Calculated properties

At the LDA level, a neutral Sn-on-In antisite in Y₃RhPd₂In₂Sn (Cm) (27-atom cell, from the pure elements) (remark: doubtful: it includes the strain energy of another functional's geometry) shows a defect formation energy of -0.51 eV.
At the HSE06 level, a neutral vacancy on the Sc sublattice (next to 3 As and 3 Te) in Sc₈As₃Te₄S (R3̄m) (32-atom cell, from the pure elements) (remark: doubtful: it includes the strain energy of another functional's geometry) shows a defect formation energy of 1.98 eV.
At the PET-OMAD-S (machine-learned potential) level, a neutral vacancy on the Ru sublattice (site 3 of 4) in Ru₄IrNiAl₆ intermetallic (P4mm) (48-atom cell, from the pure elements) shows a defect formation energy of 1.27 eV.
At the r2SCAN level, a neutral Pd-on-Sn antisite (4-fold site) in Ba₂SrPd₄Sn₃ intermetallic (P4̄m2) (30-atom cell, from the pure elements) (remark: doubtful: it includes the strain energy of another functional's geometry) shows a defect formation energy of 0.95 eV.
At the PBEsol level, a neutral native P interstitial in Ga₃PAsSb (P4̄m2) (24-atom cell, from the pure elements) shows a defect formation energy of 2.15 eV.
According to WC, a neutral V-on-Al antisite (site 2 of 2) in V12Al3Ge (Pmmm) (32-atom cell, from the pure elements) (remark: doubtful: it includes the strain energy of another functional's geometry) has a defect formation energy of 0.28 eV.
At the PET-OMat-S (machine-learned potential) level, a neutral C interstitial defect in HfNi₂Si₃ (hafnium nickel silicide) (C2/m) (48-atom cell, from the pure elements) shows a defect formation energy of 2.20 eV.
At the PBEsol level, a neutral vacancy on the Zn sublattice in ZnTa₂N₄ (zinc tantalum nitride) (Fd3̄m) (28-atom cell, from the pure elements) shows a defect formation energy of 4.61 eV.
At the PBEsol level, a neutral vacancy on the Bi sublattice (site 1 of 3) in Y₄SbBi₃ (P2/c) (32-atom cell, from the pure elements) shows a defect formation energy of 2.86 eV.
According to BLYP, a neutral N vacancy (next to 2 Sc and 4 Y) in Y2Sc3InN6 (P2/m) (24-atom cell, from the pure elements) (remark: doubtful: it includes the strain energy of another functional's geometry) has a defect formation energy of 4.28 eV.
According to PBEsol, a neutral Sc-on-Ti antisite in Mg2ScTi3S8 (R-3m) (28-atom cell, from the pure elements) has a defect formation energy of -1.33 eV.
According to PET-MAD-S 1.6+D3(BJ) (machine-learned potential), a neutral S-on-Pt antisite (next to 3 S and 3 Se) in SnPt₃S₄Se₄ (Cm) (36-atom cell, from the pure elements) has a defect formation energy of 2.63 eV.
At the r2SCAN level, a neutral O vacancy (next to 4 Cd) in CdZnO2 (P-4m2) (32-atom cell, from the pure elements) shows a defect formation energy of 2.53 eV.
At the r2SCAN+SOC level, a neutral vacancy on the Al sublattice (site 1 of 4) in AgAl₇ intermetallic (P4/mmm) (32-atom cell, Al-rich) (remark: doubtful: it includes the strain energy of another functional's geometry) shows a defect formation energy of 0.81 eV.
According to PBEsol, a neutral S vacancy (site 2 of 2) in Sn4S6SeTe (R3m) (24-atom cell, from the pure elements) has a defect formation energy of 1.35 eV.
According to PBEsol, a neutral Si vacancy (site 1 of 3) in Ca2TiPt3Si4 (P-4m2) (40-atom cell, from the pure elements) has a defect formation energy of 1.55 eV.
At the PET-OMAD-S (machine-learned potential) level, a neutral Sn-on-Ge antisite in La₂Cu₂GeSn (P6̄m2) (24-atom cell, from the pure elements) shows a defect formation energy of 0.18 eV.
According to PBEsol, a neutral Nb-on-Co antisite in NbCo4Ag (F-43m) (24-atom cell, from the pure elements) has a defect formation energy of 0.71 eV.
According to HSE06, a neutral vacancy on the Ga sublattice (site 5 of 5) in InGa₅As₅Sb (Pm) (24-atom cell, from the pure elements) (remark: doubtful: it includes the strain energy of another functional's geometry) has a defect formation energy of 3.06 eV.
At the HSE06 level, a neutral vacancy on the Mg sublattice in MgRuSi₄ (magnesium ruthenium silicide) (Fmmm) (24-atom cell, from the pure elements) (remark: doubtful: it includes the strain energy of another functional's geometry) shows a defect formation energy of 1.34 eV.
At the r2SCAN level, a neutral Si-on-V antisite in TaVSi (P-62m) (27-atom cell, from the pure elements) shows a defect formation energy of 1.84 eV.
At the PBEsol level, a neutral Ga-on-Al antisite in Ga₃AlNAs₃ (Pmm2) (32-atom cell, from the pure elements) shows a defect formation energy of 0.89 eV.
According to rev-vdW-DF2, a neutral La-on-K antisite (site 2 of 2) in RbK₂LaI₆ (rubidium potassium lanthanum iodide) (R3) (30-atom cell, from the pure elements) has a defect formation energy of 1.75 eV.
According to PBEsol, a neutral vacancy on the O sublattice in double perovskite Ba₂LuIrO₆ (30-atom cell, from the pure elements) has a defect formation energy of 4.09 eV.
According to PBEsol, a neutral H interstitial defect in TiMo₈ intermetallic (I4/mmm) (27-atom cell, Ti-rich) has a defect formation energy of -0.04 eV.
At the r2SCAN+SOC level, a neutral vacancy on the Ir sublattice in IrRhCuSi (iridium rhodium copper silicide) (F4̄3m) (32-atom cell, from the pure elements) shows a defect formation energy of 0.98 eV.
According to PBEsol, a neutral vacancy on the Cu sublattice (site 3 of 4) in PdAgCu₄Sn₂ intermetallic (Pm) (32-atom cell, from the pure elements) has a defect formation energy of 0.35 eV.
At the LDA level, a neutral Cu-on-Al antisite (site 5 of 5) in Ag₂Cu₅Al₅ intermetallic (P3m1) (48-atom cell, from the pure elements) (remark: doubtful: it includes the strain energy of another functional's geometry) shows a defect formation energy of -0.40 eV.
According to AM05, a neutral vacancy on the Ge sublattice (next to 2 Ge and 2 Si) in GeSi₂ (Fmmm) (60-atom cell, Si-rich) (remark: doubtful: it includes the strain energy of another functional's geometry) has a defect formation energy of 2.80 eV.
According to HSE06, a neutral vacancy on the Sn sublattice in Pb₃SnSe₄ (lead tin selenide) (P1̄) (32-atom cell, from the pure elements) (remark: doubtful: it includes the strain energy of another functional's geometry) has a defect formation energy of 1.60 eV.
According to rVV10, a neutral Ni-on-Ge antisite in Ni₅GeS₂ (I4/mmm) (32-atom cell, from the pure elements) has a defect formation energy of 1.28 eV.
According to MACE-MPA-0 (machine-learned potential), a neutral vacancy on the Te sublattice (4-fold site) in a sheet of TaMnTe₂ (tantalum manganese telluride) (32-atom cell, from the pure elements) has a defect formation energy of 2.27 eV.